First-principles data

Formula & System & Theory & Remark & G(product complex) − G(separated reactants) at 25 °C [kJ/mol] \\
\hline
aqueous reaction SiF3-N(SiH3)2 + F⁻ (Si–N cleavage, SiN_x cluster model) & explicit solvation by 2 further H2O, 1 mol dm⁻³ etchant, by an associative mechanism & ωB97M-V/SMD//B3LYP-D4 & this method missed its lab check & -70.3 \\
aqueous reaction Si(OH)3-NHSiH3 + F⁻ (Si–N cleavage, SiN_x cluster model) & explicit solvation by 2 further H2O, 1 mol dm⁻³ etchant, by an associative mechanism & ωB97M-V/SMD//B3LYP-D4 & this method missed its lab check & -12.7 \\
Si–N bond-breaking reaction of Si(NH2)(OH)2-N(SiH3)2 (a cluster representing silicon nitride) with HF and H3PO4 in water & reactants plus 3 explicit H2O, preformed etchant complex conc. 1 M, associative mechanism & r²SCAN-D4/SMD//B3LYP-D4 & this method missed its lab check & -73.0 \\
B–O bond cleavage in B(OH)2-OSi(OH)3 (a borosilicate glass cluster model) by OH⁻ in aqueous solution & explicit solvation by 6 further H2O, 1 mol dm⁻³ etchant, by an associative mechanism & r²SCAN-D4/SMD//B3LYP-D4 & this method missed its lab check & -26.2 \\
aqueous cleavage of the Si-Si bond of Si(NH2)3-SiH3 (a cluster model of silicon-rich nitride) by F⁻ & explicit solvation by 3 further H2O, 1 mol dm⁻³ etchant, by an associative mechanism & PBE0-D3(BJ)/SMD//B3LYP-D4 & this method missed its lab check & -47.1 \\
aqueous-phase scission of the silicon–oxygen bond in Si(OSiH3)F2-OSiH3 (a molecular model for SiO2) by the F⁻ ion & explicit solvation by 2 further H2O, 1 mol dm⁻³ etchant, by an associative mechanism & DLPNO-CCSD(T)/CBS//B3LYP-D4 plus ωB97M-V/SMD solvation & this method missed its lab check & -11.0 \\
the aqueous cleavage of the Si-Si bond of Si(OH)F-Si on an edge of a ten-atom cage cut from silicon and capped with H, as on a (100) face (a cluster model of silicon) by acid hydrolysis with H3O⁺ & 3 further explicit waters, etchant at 1 mol/L, associative path & LC-ωPBE-D3(BJ)/SMD//B3LYP-D4 & this method missed its lab check; probably too high, as the hydronium must stay beside the bond & -37.7 \\
the aqueous cleavage of the Si-Si bond of SiF-Si at a corner of a ten-atom cage cut from silicon and capped with H, as on a (111) face (a cluster model of silicon) by NH2O⁻ & 3 further explicit waters, etchant at 1 mol/L, associative path & ωB97M-V/C-PCM//B3LYP-D4 & this method missed its lab check & -128.1 \\